{"formula": "F on O's site in amorphous In-Zn oxide (In:Zn = 1:1)", "case": "at an O site originally bonded to Zn at 1.93 Å, Zn at 1.95 Å, In at 2.05 Å, Zn at 2.18 Å", "xc": "HSE06", "remark": "a learned potential made the glass; not checked against measurements; one site in one model", "reaction energy of filling the O vacancy (negative if favourable) (from ½F2, charge 0 when empty and +1 when filled, Fermi level at the conduction band minimum) [eV]": -4.14, "reaction energy of filling the O vacancy (negative if favourable) (from ½F2, charge +2 when empty and +1 when filled, Fermi level at the conduction band minimum) [eV]": -3.71}
{"formula": "amorphous Al₂O₃ with 7.2 OH/nm²", "case": "MoCl5 adsorbed on a full inhibitor layer of 1-octanethiol (bound by OctSH + OH* → C8H17S* + H2O; 4.5 per nm²), less one molecule per cell,, 1.11 nm² cell, gas at 10 Pa", "xc": "transition-state theory on r2SCAN+rVV10", "remark": "not checked against measurements; one patch of a glass that a learned potential made; the slab has a lower form; with estimated vibrations", "log10 of the equilibrium fractional coverage by the intact molecule, ignoring reactions (400 °C)": -5.7}
{"formula": "gaseous vinyltrimethylsilane (SiMe3(vinyl))", "case": "C atom (bonded to H, C and Si), isolated molecule", "xc": "PBEsol ΔSCF on r2SCAN+rVV10 geometries", "core-level C 1s binding energy (from the vacuum level, calibrated to one measured line) [eV]": 289.89, "core-level C 1s binding-energy shift (relative to C bonded to 4 H in gaseous CH4) [eV]": -0.95}
{"formula": "clean Si(001)-2×1", "case": "reaction Si2H6(g) → Si2H5* + H* (dissociative adsorption) at facing atoms of two dimer rows (bare Si and bare Si), 2.36 nm² cell", "xc": "RPBE//r2SCAN+rVV10", "remark": "not checked against measurements; a state with two lone dangling bonds may have a lower, spin-polarized form", "reaction energy (from the separated reactants to the product) [eV]": -1.21}
{"formula": "amorphous In-Zn oxide (In:Zn = 2:1)", "case": "H atom (neighbours Zn at 1.72 Å (which has 3 O), In at 1.82 Å (4 O); nearest O at 2.47 and 2.65 Å) at interstitial H (charge -1; as H on metal; nearest metals Zn at 1.7 Å, In at 1.8 Å, Zn at 3.0 Å, In at 3.2 Å and In at 3.3 Å)", "xc": "HSE06 on r2SCAN geometries", "remark": "such values missed their lab check, which had only other elements; a learned potential made the glass; usually not the lowest form at this charge", "quadrupole coupling C_Q of ²H [MHz]": 0.078, "field-gradient asymmetry η": 0.20}
{"formula": "reaction cod* → cyclo[CCH2CH2CHCHCH2CH2CH]* + H* on Ir(211)", "case": "cod: 1,5-cyclooctadiene", "xc": "r2SCAN+rVV10//rev-vdW-DF2", "remark": "not checked against measurements", "reaction energy (each species adsorbed separately) [eV]": -0.59}
{"formula": "the reaction CH2OH* → HCHO* + H* on W(110)", "xc": "RPBE//rev-vdW-DF2", "remark": "not checked against measurements", "reaction energy (each species adsorbed separately) [eV]": -1.17}
{"formula": "gas-phase dissociative ionization e⁻ + Re(O)Me → ReO + CH3⁺ + 2 e⁻", "xc": "B2GP-PLYP-D3(BJ)//ωB97X-D3(BJ)", "remark": "not checked against measurements; a ground state's spin is unsure; lacks the spin-orbit correction", "thermochemical threshold energy at 0 K [eV]": 12.99}